Calculated properties

[PBEsol] pristine Si(001)(2×1), band of the bend of SiH bonded to Ge and two Si (2 modes per cell) at the reacting site after the step Si2H6(g) → Si2H5* + H* (at the two atoms of one dimer (bare Si and bare Ge)), A_cell = 2.4 nm² (remark: not checked against measurements; the product may have lower forms): infrared intensity per cell for polarization perpendicular to the surface = 0.3 km/mol
[rev-vdW-DF2] α-cristobalite SiO2(101) surface with 4.9 single silanol groups per nm², band of the symmetric C-H stretch of CH3 bonded to Si (one mode per cell) at the reacting site after the step O-H* + SiMe2(NMe2)2 → O-SiMe(NMe2)2* + CH4, A_cell = 1.6 nm² (remark: not checked against measurements; the product may have lower forms): infrared intensity per cell for polarization perpendicular to the surface = 1.0 km/mol